* 4H-barium manganite (10-10) (P63/mmc, No. 194): r²SCAN+U γ_surf 0.97 J/m2
* SrSeS2 (P-421m), (101) surface: r²SCAN+rVV10 γ_surf 0.55 J/m2
* BMnRh (111) (Pnma, No. 62): r²SCAN γ_surf 2.06 J/m2
* GeHfMn3Nb (10-11) (P63mc, No. 186): r²SCAN γ_surf 2.15 J/m2
* Al9Fe6Ge (001) (P4mm, No. 99), no spin: GGA-PBEsol γ_surf 1.47 J/m2
* Cs12Pb5S4Sn3Ti (110) (P1, No. 1): r²SCAN+rVV10 γ_surf 0.19 J/m2
* Zn3Te2Se (Cc), (010) surface: r²SCAN+rVV10 γ_surf 0.46 J/m2
* Mg2Ni2H (Cmce), (001) surface, no spin: r²SCAN γ_surf 1.24 J/m2
* Ir2Mn3RuSi3 (102) (Amm2, No. 38): r²SCAN γ_surf 1.76 J/m2
* gallium vanadate (01-11) (P3121, No. 152): r²SCAN γ_surf 0.85 J/m2
* CuLuO3 (100) (Pnma, No. 62): r²SCAN+U γ_surf 1.21 J/m2
* LiN2Sb (11-23) (R-3m, No. 166): r²SCAN γ_surf 0.93 J/m2
* O6Rh2W (211) (P42/mnm, No. 136): r²SCAN+rVV10 γ_surf 1.85 J/m2
* BCoNi (112) (Pnma, No. 62): r²SCAN γ_surf 2.38 J/m2
* CuCoSe2 (P-42m), (110) surface: r²SCAN γ_surf 0.58 J/m2
* Ni2Si (Pnma), (210) surface, no spin: r²SCAN γ_surf 1.88 J/m2